Computed values

Within binary-encounter-Bethe (BEB) theory on Hartree-Fock orbitals with an ωB97M-V threshold, gaseous TiCp2Cl (name: chlorobis(cyclopentadienyl)titanium) (remark: not checked against measurements; Hartree-Fock's electronic state may differ from DFT's) is found to have an electron-impact ionization rate constant (Maxwellian EEDF, Te = 2 eV) of 1.5e-15 m³/s, an electron-impact ionization rate constant (Maxwellian EEDF, Te = 3 eV) of 8.8e-15 m³/s, an electron-impact ionization rate constant (Maxwellian EEDF, Te = 5 eV) of 4.6e-14 m³/s and an electron-impact ionization rate constant (Maxwellian EEDF, Te = 10 eV) of 2.1e-13 m³/s.

Within r2SCAN+rVV10, the reaction O-H* + RuO4 → O-RuO3(OH)* at a full inhibitor layer of trimethoxy(phenyl)silane (bound by SiPh(OMe)3 + H* → SiC8H11O2* + CH4O; 2.1 per nm²), less one molecule per cell, on amorphous SiO2 with 4.1 OH per 100 Å² of surface (1.45 nm² supercell) (remark: one patch of a glass that a learned potential made; the reference layer relaxed to a lower form; the slab has a lower form) is found to have a partial charge of the reacting Ru atom at the transition state from Bader analysis of 2.46 e.

Within HSE, a Li_Zr center in monoclinic zirconia (spin-polarized, total moment 0 μB at charge state -1 and 1 μB at charge state -2) (remark: one charge is never the lowest (negative U); one vibration describes it poorly; from an extrapolated curve; such values missed their lab check) is found to have a Huang–Rhys S of the final charge state -1 after a vertical transition at the geometry of charge state -2 of 30 and a Huang–Rhys S of the final charge state -2 after a vertical transition at the geometry of charge state -1 of 100.

A Ti_i center in 4H-silicon carbide (space group No. 186) (ground-state structure at each charge state q) was studied in r²SCAN (remark: the spin is unsure; not checked against measurements), where its V_rel (q = 0) equals 13.1 Å³, its dE_f/dε for biaxial strain in the (001) plane, tension positive, q = 0 equals -480 meV/%, its minimum ∂E_form/∂ε over orientations, uniaxial tension along [100] with lateral relaxation, charge state 0 equals -245 meV/% and its strain derivative of the defect formation energy for uniaxial stress along [100] (tensile strain positive), charge state 0, maximum over defect orientations equals -165 meV/%.